DFT results

r2SCAN+SOC predicts that IrRhPd(10-10) (P-3m1) (7.0 Å thick layer) has an E$_{vac}$ − E$_{F}$ of 5.07 eV.